compound; space group; functional; remark; ΔE_mix vs. R-3m Ba3Nb2O8 and R-3m Pb3Nb2O8 [meV/atom]
Ba2PbNb2O8; R-3m; LDA; doubtful: it includes the strain energy of another functional's geometry; 23.17
BaPb2Nb2O8; R3m; LDA; doubtful: it includes the strain energy of another functional's geometry; 6.692